Crystal	Symmetry	System	Method	Remark	Result
4H-SiC	P63mc	F on C's site next to a vacancy of Si, on the hexagonal site of C and the quasi-cubic site of Si, net spin 1 μB at charge 0 and 0 μB at charge -1	HISS	such values missed their lab check	vertical luminescence energy for conduction-band electron capture, initial defect charge 0 0.80 eV; E_opt (vertical), electron photoionization to the conduction band from charge -1 1.73 eV; vertical emission energy for radiative hole capture at charge state -1 1.95 eV; vertical valence-band-to-defect transition energy, initial charge 0 2.88 eV
gaseous ScCl2(NHMe)	-	name: dichloro(methylamido)scandium	ωB97X-D3(BJ)	-	zero-point energy 1.532 eV
clean W(110) surface versus an a-SiO₂ surface with 4.1 OH groups per nm²	-	initial uptake of HfCl4 after the inhibitor pentanenitrile (100 Pa; a layer with a one-molecule gap in each cell wherever it stays), precursor pressure at the surface 10 Pa	transition-state theory on r²SCAN+rVV10 (no better than guessing on published processes)	this method missed its lab check on sticking probabilities; first steps on ideal surfaces, not a film's selectivity; one patch of a glass that a learned potential made; the slab has a lower form; this approach missed its lab check on selectivity; uptake on W(110) may be too high	log10(R_W(110)/R_SiO₂) for uptake at 150 °C 0.0; log10(R_W(110)/R_SiO₂) for uptake at 250 °C 0.0; log10(R_W(110)/R_SiO₂) for uptake at 350 °C 0.0
monoclinic hafnia	#14	Bᵢ, charge -2, spin 1/2, about C1 symmetry, nucleus: Hf with 7 O at 2.02 to 2.40 Å and 1 B at 2.66 Å, 2.66 Å from the atom with the most spin	HSE06	this charge is never the stable one	atomic spin population (Voronoi partitioning) 0.033 electrons; local s-channel spin population (PAW-sphere projection) 0.001 electrons; p-projected spin magnetization within the atom's PAW sphere 0.001 electrons; d-orbital spin population in the atom's PAW sphere 0.023 electrons
gas-phase reaction WOBr4 → WBr4 + O	-	-	a collision-limit estimate on CCSD(T)//PBE0-D3(BJ)	not checked against measurements	upper-bound log10 k(p→∞) at 200 °C, with k in s⁻¹ -45.8; upper-bound log10 k(p→∞) at 300 °C, with k in s⁻¹ -34.9; upper-bound log10 k(p→∞) at 400 °C, with k in s⁻¹ -27.2
single Cu adatom at a close-packed step on Cu(100) with Co in every other edge site	-	-	RPBE	the added element's arrangement is assumed	energy at the lower step edge relative to the terrace -0.359 eV
gaseous MoO(Me-amd)⁻	-	triplet, anion of: (N,N'-dimethylacetamidinato)oxomolybdenum	ωB97X-D3(BJ)	a ground state's spin is unsure	Hirshfeld partial charge on molybdenum 0.00 e; Hirshfeld partial charge on oxygen -0.53 e; Hirshfeld charge on the N,N'-dimethylacetamidinato ligand -0.47 e; Mo Hirshfeld spin population 1.98; O Hirshfeld spin population -0.02; Hirshfeld spin population on the N,N'-dimethylacetamidinato ligand 0.05
the gas-phase reaction Zr(MeCp)2Me(OMe) + H2O → Zr(MeCp)2Me(OH) + MeOH	-	-	transition-state theory on CCSD(T)//PBE0-D3(BJ)	not checked against measurements; the saddle lies below the separated products; the barrier from the reactants' complex may be much higher	lg(k′/s⁻¹) at 200 °C and 100 Pa coreactant partial pressure, pseudo-first-order -0.2; lg(k′/s⁻¹) at 300 °C and 100 Pa coreactant partial pressure, pseudo-first-order 0.1; lg(k′/s⁻¹) at 400 °C and 100 Pa coreactant partial pressure, pseudo-first-order 0.3
amorphous In-Ga-Zn oxide (In:Ga:Zn = 2:1:1)	-	O atom (neighbours In at 2.11 Å (which has 4 O), In at 2.16 Å (5 O), In at 2.25 Å (6 O), In at 2.33 Å (6 O); 2.88 Å from the defect) at interstitial H (charge 0; as H on metal; nearest metals In at 1.9 Å, Ga at 2.5 Å, In at 3.0 Å, Zn at 3.2 Å and In at 3.3 Å)	HSE06 on r²SCAN geometries	a learned potential made the glass; the structure isn't a minimum in HSE06; this form is never the stable one in HSE06	A_iso(¹⁷O) -8.0 MHz; principal value of A(¹⁷O) with the smallest magnitude 8.2 MHz; intermediate-magnitude principal value of the ¹⁷O hyperfine tensor 8.5 MHz; largest-magnitude principal value of the ¹⁷O hyperfine tensor -40.6 MHz
bare W(110)	-	C atom (bonded to H and 2 C, and to W of the surface) of intact adsorbed Ru(EtCp)2, coverage 0.88 per nm²	r²SCAN on r²SCAN+rVV10 geometries	partly dissociated, with a bond stretched by over 18%	ground-state QTAIM charge of C -0.23 e; net Bader charge of the core-ionized carbon atom, core-hole charge included -1.29 e; extra electrons in the adsorbate's Bader volumes with the core hole relative to the ground state (overestimate of charge transfer) 0.80
reactant complex of the gas-phase reaction HfCpCl3 + cyclo[NHSiH2NHSiH2] → Hf(NHSiH2NHSiH2Cl)CpCl2	-	singlet; second reactant: a molecular model of a silazane ring of two Si; surface modeled: silicon nitride	ωB97X-D3(BJ)	-	Hirshfeld group charge Q of the atoms originating from the first reactant -0.09 e
amorphous indium gallium zinc oxide with an atomic ratio of In:Ga:Zn = 4:1:1	-	In atom (bonded to 5 O; to 6 O without the defect; 2.31 Å from the defect) at an O vacancy (charge 0; the missing O was bonded to 3 In and 1 Zn; nearest metals Zn at 1.9 Å, In at 2.0 Å, In at 2.1 Å, In at 2.3 Å and In at 3.7 Å)	r²SCAN	such values missed their lab check, which had only other elements; a learned potential made the glass; it may ionize in a larger cell	indium-115 quadrupolar coupling C_Q -188 MHz; EFG asymmetry parameter η 0.85